First-principles data

## InGaSe3 (indium gallium selenide) (space group No. 12)
r²SCAN+rVV10 results
selenium 4p occupation number per atom: 4.4
normalized first moment of the occupied Se 4p projected density of states about the VBM: -2.59 eV

## Rb2MnCr2Se6 (space group C2/m)
HSE results
theoretical band gap: 0.56 eV

## Pb2GeBr6 (space group No. 162)
r²SCAN+rVV10 shifted to the HSE06 gap results
refractive index extrapolated to infinite wavelength: 2.26
optical dielectric constant: 5.12
refractive index n (λ = 589 nm): 2.39
Δn (long-wavelength limit): 0.080
birefringence at 589 nm: 0.092
Vd: 14

## V2CSe (space group P63/mmc)
r²SCAN results
vanadium 3d occupation number per atom: 3.9
band center ε_3d − EF of occupied V states: -2.90 eV
carbon 2p occupation number per atom: 3.4
band center ε_2p − EF of occupied C states: -4.47 eV
selenium 4p occupation number per atom: 4.5
band center ε_4p − EF of occupied Se states: -4.89 eV

## Y5Ge3 (yttrium germanide) (space group No. 193)
r²SCAN results
reflectivity (450 nm): 48 %
reflectivity (550 nm): 45 %
reflectivity (633 nm): 47 %
reflectivity (650 nm): 47 %

## Mg-Ag-Al compound Mg16AgAl12 (space group No. 160)
r²SCAN results
principal EFG component Vzz at the Ag site: 2.84 ×10²¹ V/m²
EFG asymmetry parameter η at the Ag site: 0.00

## C32H30Fe2N4O2 (space group No. 2)
r²SCAN+rVV10 results
hole effective mass at 14° from [10−1]: 42 m_0

## Li3Y2MnS6 (space group P-1)
HSE results
theoretical band gap: 0.96 eV

## Ba-Sr-Ni compound BaSr3Ni2 (space group No. 12)
r²SCAN+rVV10 results
volume: 38.2 Å³/atom

## Tl3VSe4 (thallium vanadium selenide) (space group No. 217)
r²SCAN+rVV10 results
bulk modulus K: 28 GPa

## SrCuInSe3 (strontium copper indium selenide) (space group No. 11)
r²SCAN+rVV10 results
electron effective mass: 0.20 m_0

## Zn-In-Ga compound Zn2In3Ga9 (space group No. 71)
r²SCAN results
volume: 19.4 Å³/atom

## C6H8N2O2S (space group No. 2)
r²SCAN+rVV10 results
theoretical band gap: 4.00 eV

## Y4N3S (space group No. 166)
r²SCAN results
remark: metallic, and in good metals electrons carry most of the heat
B/G ratio: 1.40
vl: 7.09 km s⁻¹
shear sound velocity: 4.29 km s⁻¹
average sound speed v_avg: 4.74 km s⁻¹
Debye characteristic temperature: 558 K
minimum phonon thermal conductivity: 1.4 W/m·K

## Sr-Pt-Ag compound Sr5Pt2Ag2 (space group No. 64)
r²SCAN results
formation energy per atom: -0.54 eV per atom

## MnGaAm3S7 (manganese gallium americium sulfide) (space group No. 173)
r²SCAN results
theoretical band gap: 0.00 eV